Calculated properties

I41/amd Sn(110) on Pm-3m Ti3AlC(100), fit 3 / r²SCAN+rVV10 / separation work 2.15 J/m² / smallest cross-interface atomic separation 2.33 Å / contact potential difference V_CPD 0.180 eV
cubic TiRu(100)/zircon-type ZrSiO4(110) interface / r²SCAN+rVV10 (remark: this method failed a lab check: work of separation) / separation work 2.19 J/m²